Calculated properties

DFT-HSE06 predicts that a N_O-H_i pair in polar orthorhombic hafnium oxide in Pca2_1 (charge +1, spin 1/2, on the O site with 3 Hf at a mean 2.10 Å, about C1 symmetry, nucleus: Hf with 6 O at 2.02 to 2.21 Å and 1 N at 2.49 Å, 2.49 Å from the atom with the most spin) (remark: this charge is never the stable one; the electron may be partly the host's own; the isotropic part lacks core polarization) has an isotropic ¹⁷⁷Hf hyperfine coupling a of 10.4 MHz and an axial ¹⁷⁷Hf hyperfine coupling b (A∥ = a + 2b) of 7.50 MHz.